DD-PBE0 on HSE06 geometries gives Si on the Hf site paired with Si on the Hf site in monoclinic hafnium dioxide (+1 charge state, S = 1/2, symmetry close to C1) a total spin population on the Hf atoms of -0.02 electrons, a total spin population on the O atoms of 1.02 electrons and a total spin population on the Si atoms of -0.01 electrons.